First-principles data

Crystal; Space group; System; Functional; Result
hexagonal Mo1 Se2 Sn1 Te2; P-6m2, No. 187; -; PBEsol; calculated band gap 0.00 eV
orthorhombic Rh1 Ru5; Pmm2, No. 25; +3% uniaxial strain along [100]; LDA; density of states within about 0.4 eV of the Fermi level 0.936 states/eV per atom
monoclinic Nb1 O8 Ta1 Y2; C2, No. 5; -1.5% uniaxial strain along [001]; MACE-MPA-0 (machine-learned potential); "energy relative to the unstrained cell 2.061 meV/atom; uniaxial stress, positive in tension -3.456 GPa"
orthorhombic C3 Ge1 Pb4; Pmm2, No. 25; -; LDA; volume 20.5 Å³/atom